Simulation summary

With r²SCAN, we obtain for Y2ScRu5B2 (space group P4/mbm) a g(EF) of 0.82 per eV per atom.
Calculations on ZrPa₃Cs₃Te₈ (space group R3̄m) with r2SCAN+rVV10 yield a g(EF) of 0.52 per eV per atom.
With r²SCAN, we obtain for Fe₂LaGeSi (space group I4mm) a g(EF) of 0.43 per eV per atom.
With r2SCAN+rVV10, we obtain for BiInSr₂N (space group P4/mmm) a g(EF) of 0.15 per eV per atom.
Calculations on SnAgAu₂ (space group Pmmn) with r²SCAN yield a g(EF) of 0.26 per eV per atom.
Calculations on InRu₅Sc₂Si₂ (space group P4/mbm) with r²SCAN yield a g(EF) of 0.63 per eV per atom.
Calculations on In5Ga5Sn (space group P-6m2) with r²SCAN yield a g(EF) of 0.43 per eV per atom.
With r2SCAN+rVV10, we obtain for AgY₄TeSe₂ (space group P2/m) a g(EF) of 0.56 per eV per atom.
Calculations on HfTiPd14 (space group P4/mmm) with r²SCAN yield a g(EF) of 0.87 per eV per atom.
Calculations on NbTi₃Se₈ (space group R3̄m) with r2SCAN+rVV10 yield a g(EF) of 0.44 per eV per atom.
Calculations on V₃₂N₃ (space group P2/m) with r²SCAN yield a g(EF) of 1.09 per eV per atom.
With r²SCAN, we obtain for HgMgTh (space group P6̄2m) a g(EF) of 0.21 per eV per atom.
Calculations on Ga₃AgY₂ (space group Fmmm) with r²SCAN yield a g(EF) of 0.48 per eV per atom.
With r²SCAN, we obtain for InNi₂Sr (space group R3̄m) a g(EF) of 0.67 per eV per atom.
With r²SCAN, we obtain for GaInMg (space group F4̄3m) a g(EF) of 0.20 per eV per atom.
Calculations on Pd₉Nb₂Sb (space group P4/mmm) with r²SCAN yield a g(EF) of 0.47 per eV per atom.
With r2SCAN+rVV10, we obtain for GaLa₆Te₅ (space group C2/m) a g(EF) of 0.50 per eV per atom.
Calculations on KCeInSe3 (space group P21/m) with r2SCAN+rVV10 yield a g(EF) of 0.79 per eV per atom.
Calculations on VAc₂N₃ (space group C2/c) with r²SCAN yield a g(EF) of 0.45 per eV per atom.
With r²SCAN, we obtain for La2Mg16Rh (space group R3m) a g(EF) of 0.55 per eV per atom.
Calculations on Ni₂CaSb₂ (space group C2/m) with r²SCAN yield a g(EF) of 0.47 per eV per atom.
Calculations on In₆Pd₄Y (space group I4̄2m) with r²SCAN yield a g(EF) of 0.33 per eV per atom.
Calculations on Co₂Mo₃N (space group P4₁32) with r²SCAN yield a g(EF) of 0.73 per eV per atom.
With r²SCAN, we obtain for Al₃Ga₂Sr (space group C2/m) a g(EF) of 0.36 per eV per atom.
With r²SCAN, we obtain for Rh₂MnHf₃ (space group P4/mmm) a g(EF) of 0.47 per eV per atom.
With r²SCAN, we obtain for Nb4SiB (space group P4/mcc) a g(EF) of 0.44 per eV per atom.
With r2SCAN+rVV10, we obtain for Sb₂Se (space group Cmm2) a g(EF) of 0.35 per eV per atom.
With r²SCAN, we obtain for PtCrTa₆ (space group I4/mmm) a g(EF) of 0.58 per eV per atom.
Calculations on PdRh₅La₈ (space group I4̄) with r²SCAN yield a g(EF) of 0.62 per eV per atom.
Calculations on Ir₂Mg₂B (space group Immm) with r²SCAN yield a g(EF) of 0.22 per eV per atom.
With r²SCAN, we obtain for Dy3Ni13B2 (space group P6/mmm) a g(EF) of 0.51 per eV per atom.
Calculations on Sn₄Au₄Sr₃ (space group Immm) with r²SCAN yield a g(EF) of 0.40 per eV per atom.